Simulation summary

low-density amorphous structure of InGaZnO4 at 5.53 grams per cubic centimetre, O atom (bonded to 1 In, 1 Ga and 2 Zn; 3.02 Å from the defect) at an O vacancy with one H 2.2 Å away (charge -1; as H on metal; the missing O was bonded to 2 In and 1 Ga; the metals nearest to the vacant site are In at 1.4 Å, In at 1.9 Å, Ga at 2.9 Å, Zn at 3.0 Å and Ga at 3.1 Å) by r2SCAN (remark: such values missed their lab check; a learned potential made the glass; it may ionize in a larger cell; metals trap two of the electrons, and in HSE06 such forms are almost never as stable as charge +1) → ¹⁷O C_Q -3.45 MHz, quadrupole asymmetry parameter η 0.89
amorphous In-Ga oxide (In:Ga = 1:2), O atom (bonded to 1 In and 3 Ga at 1.86 to 2.39 Å), defect-free, quenched sample 7 by LAK on r²SCAN geometries (remark: such values missed their lab check; a learned potential made the glass) → ¹⁷O C_Q 3.65 MHz
a-InGaO (In:Ga = 3:1), O atom (bonded to 3 In; 2.80 Å from the defect) at interstitial H (charge -1; as H on metal; nearest metals In at 1.8 Å, In at 1.9 Å, Ga at 2.8 Å, In at 3.1 Å and In at 3.4 Å) by LAK on r²SCAN geometries (remark: such values missed their lab check; a learned potential made the glass; usually not the lowest form at this charge) → ¹⁷O C_Q 5.97 MHz
glassy In2O3, O atom (bonded to 4 In at 2.09 to 2.45 Å), quenched, defect-free, sample ID 7 by r²SCAN with semicore states (remark: such values missed their lab check; a learned potential made the glass; the sign means little, as η is near 1) → ¹⁷O C_Q -2.74 MHz
amorphous In-Ga-Zn-O (In:Ga:Zn = 1:4:1), O atom (bonded to 3 Ga; 1.92 Å from the defect) at an O vacancy holding two H (charge +2; as one H on metal and a hydroxyl; the missing O was bonded to 1 In, 1 Ga and 1 Zn; nearest metals Ga at 2.0 Å, In at 2.2 Å, Zn at 2.2 Å, Ga at 3.2 Å and Ga at 3.8 Å) by r2SCAN (remark: such values missed their lab check; a learned potential made the glass) → ¹⁷O C_Q 3.36 MHz, quadrupole asymmetry parameter η 0.64
a-InGaO (In:Ga = 2:1), O atom (bonded to 2 In and 2 Ga; 3.50 Å from the defect) at interstitial H (charge -1; as a hydroxyl; nearest metals Ga at 2.5 Å, In at 2.7 Å, In at 2.8 Å, In at 3.0 Å and In at 3.1 Å) by LAK on r²SCAN geometries (remark: such values missed their lab check; a learned potential made the glass; it may ionize in a larger cell; metals trap two of the electrons, and in HSE06 such forms are almost never as stable as charge +1; includes a lasting rearrangement of the glass) → ¹⁷O C_Q -2.11 MHz
a-InZnO (In:Zn = 2:1), O atom (bonded to 3 In; 3.63 Å from the defect) at an O vacancy (charge +2; the missing O was bonded to 3 In; nearest metals In at 2.0 Å, In at 2.5 Å, In at 3.4 Å, In at 3.5 Å and In at 3.7 Å) by LAK on r²SCAN geometries (remark: such values missed their lab check; a learned potential made the glass) → ¹⁷O C_Q 4.56 MHz
amorphous In-Ga-Zn-O (In:Ga:Zn = 4:1:1), O atom (bonded to 2 In and 1 Ga; 2.95 Å from the defect) at interstitial H (charge -1; as H on metal; nearest metals Zn at 1.8 Å, In at 1.8 Å, Zn at 3.2 Å, Ga at 3.4 Å and Ga at 3.7 Å) by LAK on r²SCAN geometries (remark: such values missed their lab check; a learned potential made the glass; usually not the lowest form at this charge; includes a lasting rearrangement of the glass; the sign means little, as η is near 1) → ¹⁷O C_Q 3.32 MHz
glassy Ga2O3, O atom (bonded to 3 Ga at 1.84 to 1.93 Å) (the higher in coupling of 2 such), quenched, defect-free, sample ID 7 by r²SCAN with semicore states (remark: such values missed their lab check; a learned potential made the glass) → ¹⁷O C_Q 5.66 MHz
amorphous In-Ga-Zn-O (In:Ga:Zn = 3:2:1), O atom (bonded to 1 In, 1 Ga and 1 Zn; 1.67 Å from the defect) at interstitial H (charge +1; as a hydroxyl; nearest metals Ga at 2.2 Å, Ga at 2.4 Å, Zn at 2.5 Å, In at 3.0 Å and In at 3.0 Å) by r2SCAN (remark: such values missed their lab check; a learned potential made the glass) → ¹⁷O C_Q -3.60 MHz, quadrupole asymmetry parameter η 0.66
amorphous In-Ga-Zn-O (In:Ga:Zn = 5:1:6), O atom (bonded to 3 In and 2 Zn; to 3 In and 1 Zn without the defect; 2.42 Å from the defect) at an O vacancy with one H 2.7 Å away (charge -1; as H on metal; the missing O was bonded to 1 In and 3 Zn; the metals nearest to the vacant site are Zn at 1.6 Å, Zn at 1.8 Å, In at 2.0 Å, Zn at 2.2 Å and Zn at 3.1 Å) by HSE06 on r²SCAN geometries (remark: such values missed their lab check; a learned potential made the glass; it may ionize in a larger cell; metals trap two of the electrons, and in HSE06 such forms are almost never as stable as charge +1) → ¹⁷O C_Q -1.69 MHz
amorphous Ga-Zn oxide (Ga:Zn = 2:1), O atom (bonded to 2 Ga and 1 Zn; 2.89 Å from the defect) at interstitial H (charge -1; as a hydroxyl; nearest metals Ga at 2.4 Å, Ga at 2.4 Å, Ga at 2.6 Å, Ga at 2.9 Å and Ga at 3.0 Å) by LAK on r²SCAN geometries (remark: such values missed their lab check; a learned potential made the glass; metals trap two of the electrons; includes a lasting rearrangement of the glass) → ¹⁷O C_Q 3.83 MHz
a-InGaO (In:Ga = 1:5), O atom (bonded to 1 In and 2 Ga; 3.07 Å from the defect) at interstitial H (charge +1; as a hydroxyl; nearest metals Ga at 2.4 Å, Ga at 2.5 Å, Ga at 2.6 Å, Ga at 3.0 Å and Ga at 3.4 Å) by HSE06 on r²SCAN geometries (remark: such values missed their lab check; a learned potential made the glass) → ¹⁷O C_Q 6.25 MHz
amorphous In-Ga-Zn-O (In:Ga:Zn = 1:2:1), O atom (bonded to 2 Ga and 1 Zn; 3.70 Å from the defect) at interstitial H (charge +1; as a hydroxyl; nearest metals Ga at 2.4 Å, Ga at 2.4 Å, Zn at 2.6 Å, Zn at 2.7 Å and In at 2.8 Å) by LAK on r²SCAN geometries (remark: such values missed their lab check; a learned potential made the glass) → ¹⁷O C_Q 5.26 MHz
amorphous In-Ga-Zn-O (In:Ga:Zn = 3:1:1), O atom (bonded to 1 In and 1 Ga at 1.81 to 2.04 Å), quenched, defect-free, sample ID 8 by r²SCAN with semicore states (remark: such values missed their lab check; a learned potential made the glass) → ¹⁷O C_Q 5.11 MHz
a-GaZnO (Ga:Zn = 1:2), O atom (bonded to 1 Ga and 2 Zn; to 2 Ga and 1 Zn without the defect; 1.80 Å from the defect) at an O vacancy with one H 3.8 Å away (charge -1; as H on metal; the missing O was bonded to 2 Ga and 1 Zn; the metals nearest to the vacant site are Zn at 1.7 Å, Ga at 1.8 Å, Zn at 2.1 Å, Zn at 2.4 Å and Zn at 2.8 Å) by HSE06 on r²SCAN geometries (remark: such values missed their lab check; a learned potential made the glass; metals trap two of the electrons, and in HSE06 such forms are almost never as stable as charge +1; the sign means little, as η is near 1) → ¹⁷O C_Q 3.89 MHz
a-InZnO (In:Zn = 1:5), O atom (bonded to 4 Zn; 3.53 Å from the defect) at interstitial H (charge +1; as a hydroxyl; nearest metals In at 2.5 Å, Zn at 2.5 Å, Zn at 2.6 Å, Zn at 2.8 Å and Zn at 2.8 Å) by LAK on r²SCAN geometries (remark: such values missed their lab check; a learned potential made the glass; includes a lasting rearrangement of the glass; the sign means little, as η is near 1) → ¹⁷O C_Q 1.96 MHz
a-InZnO (In:Zn = 1:3), O atom (of a hydroxyl; neighbours Zn at 2.04 Å (which has 4 O), Zn at 2.14 Å (5 O), In at 2.21 Å (6 O); H at 1.015 Å; 1.01 Å from the defect) at interstitial H (charge -1; as a hydroxyl; nearest metals Zn at 2.3 Å, Zn at 2.5 Å, Zn at 2.7 Å, In at 2.7 Å and In at 2.7 Å) by r2SCAN (remark: such values missed their lab check; a learned potential made the glass; it may ionize in a larger cell; metals trap two of the electrons, and in HSE06 such forms are almost never as stable as charge +1) → ¹⁷O C_Q -2.92 MHz, quadrupole asymmetry parameter η 0.48
a-GaZnO (Ga:Zn = 1:1), O atom (bonded to 1 Ga and 2 Zn; 3.11 Å from the defect) at an O vacancy (charge 0; the missing O was bonded to 1 Ga and 2 Zn; nearest metals Ga at 1.5 Å, Zn at 1.6 Å, Zn at 1.7 Å, Zn at 3.5 Å and Zn at 3.6 Å) by HSE06 on r²SCAN geometries (remark: such values missed their lab check; a learned potential made the glass) → ¹⁷O C_Q 5.60 MHz
amorphous In-Ga-Zn-O (In:Ga:Zn = 2:3:1), O atom (bonded to 2 In and 1 Ga at 1.79 to 2.11 Å), quenched, defect-free, sample ID 8 by LAK on r²SCAN geometries (remark: such values missed their lab check; a learned potential made the glass) → ¹⁷O C_Q 5.25 MHz
amorphous In-Ga-Zn-O (In:Ga:Zn = 10:1:1), O atom (bonded to 4 In at 2.17 to 2.23 Å), quenched, defect-free, sample ID 7 by r²SCAN with semicore states (remark: such values missed their lab check; a learned potential made the glass) → ¹⁷O C_Q 2.44 MHz
amorphous In-Ga-Zn oxide (In:Ga:Zn = 1:3:2), O atom (bonded to 2 Ga and 2 Zn; 3.50 Å from the defect) at an O vacancy (charge 0; the missing O was bonded to 1 In, 1 Ga and 2 Zn; nearest metals In at 1.5 Å, Zn at 1.8 Å, Ga at 2.0 Å, Zn at 2.5 Å and Ga at 3.6 Å) by LAK on r²SCAN geometries (remark: such values missed their lab check; a learned potential made the glass) → ¹⁷O C_Q 1.74 MHz
amorphous In-Ga-Zn-O (In:Ga:Zn = 1:3:6), O atom (bonded to 1 In, 1 Ga and 1 Zn at 1.85 to 2.11 Å), quenched, defect-free, sample ID 8 by r²SCAN with semicore states (remark: such values missed their lab check; a learned potential made the glass) → ¹⁷O C_Q 3.27 MHz
amorphous In-Ga-Zn-O (In:Ga:Zn = 1:1:4), O atom (bonded to 1 In, 1 Ga and 2 Zn; 3.22 Å from the defect) at an O vacancy holding one H (charge -1; as H on metal; the missing O was bonded to 1 In and 3 Zn; nearest metals Zn at 1.7 Å, Zn at 1.9 Å, Zn at 2.0 Å, In at 2.4 Å and Zn at 3.6 Å) by r2SCAN (remark: such values missed their lab check; a learned potential made the glass; it may ionize in a larger cell; metals trap two of the electrons, and in HSE06 such forms are almost never as stable as charge +1; includes a lasting rearrangement of the glass) → ¹⁷O C_Q 2.89 MHz, quadrupole asymmetry parameter η 0.75
a-InZnO (In:Zn = 1:2), O atom (bonded to 5 Zn at 2.05 to 2.36 Å), quenched, defect-free, sample ID 3 by LAK on r²SCAN geometries (remark: such values missed their lab check; a learned potential made the glass) → ¹⁷O C_Q -2.66 MHz
amorphous In-Ga-Zn-O (In:Ga:Zn = 2:1:3), O atom (bonded to 1 In, 1 Ga and 2 Zn; 3.84 Å from the defect) at interstitial H (charge +1; as a hydroxyl; nearest metals In at 2.5 Å, In at 2.7 Å, In at 2.8 Å, Zn at 2.9 Å and Zn at 3.1 Å) by HSE06 on r²SCAN geometries (remark: such values missed their lab check; a learned potential made the glass; the sign means little, as η is near 1) → ¹⁷O C_Q -2.82 MHz
amorphous In-Ga-Zn-O (In:Ga:Zn = 1:1:2), O atom (bonded to 1 Ga and 2 Zn; 2.92 Å from the defect) at an O vacancy (charge +2; the missing O was bonded to 1 Ga and 2 Zn; nearest metals Zn at 2.4 Å, Zn at 2.5 Å, Ga at 3.0 Å, Zn at 3.1 Å and Ga at 3.3 Å) by r2SCAN (remark: such values missed their lab check; a learned potential made the glass) → ¹⁷O C_Q 5.26 MHz, quadrupole asymmetry parameter η 0.38
amorphous In-Ga-Zn oxide (In:Ga:Zn = 2:1:1), O atom (bonded to 2 In, 1 Ga and 1 Zn; 2.62 Å from the defect) at an O vacancy with one H 2.2 Å away (charge -1; as H on metal; the missing O was bonded to 1 In and 2 Ga; the metals nearest to the vacant site are Ga at 1.0 Å, Ga at 1.8 Å, In at 2.7 Å, In at 3.0 Å and Zn at 3.4 Å) by HSE06 on r²SCAN geometries (remark: such values missed their lab check; a learned potential made the glass; metals trap two of the electrons, and in HSE06 such forms are almost never as stable as charge +1; the sign means little, as η is near 1) → ¹⁷O C_Q 2.66 MHz
a-InZnO (In:Zn = 1:1), O atom (bonded to 1 In and 3 Zn; 2.65 Å from the defect) at interstitial H (charge -1; as a hydroxyl; nearest metals Zn at 2.4 Å, Zn at 2.5 Å, Zn at 2.8 Å, Zn at 2.8 Å and Zn at 2.8 Å) by r2SCAN (remark: such values missed their lab check; a learned potential made the glass; it may ionize in a larger cell; metals trap two of the electrons, and in HSE06 such forms are almost never as stable as charge +1; the sign means little, as η is near 1) → ¹⁷O C_Q -2.12 MHz, quadrupole asymmetry parameter η 0.96
amorphous In-Ga-Zn-O (In:Ga:Zn = 2:1:2), O atom (bonded to 2 In and 1 Zn; to 2 In, 1 Ga and 1 Zn without the defect; 3.31 Å from the defect) at an O vacancy (charge 0; the missing O was bonded to 2 In, 1 Ga and 1 Zn; nearest metals Zn at 1.5 Å, Ga at 1.6 Å, In at 2.7 Å, In at 2.7 Å and Zn at 3.2 Å) by r2SCAN (remark: such values missed their lab check; a learned potential made the glass) → ¹⁷O C_Q -3.55 MHz, quadrupole asymmetry parameter η 0.67
a-GaZnO (Ga:Zn = 5:1), O atom (bonded to 3 Ga at 1.82 to 1.98 Å) (the higher in coupling of 2 such), quenched, defect-free, sample ID 6 by r²SCAN with semicore states (remark: such values missed their lab check; a learned potential made the glass) → ¹⁷O C_Q 5.83 MHz
amorphous Ga-Zn oxide (Ga:Zn = 1:5), O atom (bonded to 2 Ga and 1 Zn at 1.86 to 2.06 Å), defect-free, quenched sample 4 by r²SCAN with semicore states (remark: such values missed their lab check; a learned potential made the glass) → ¹⁷O C_Q 4.45 MHz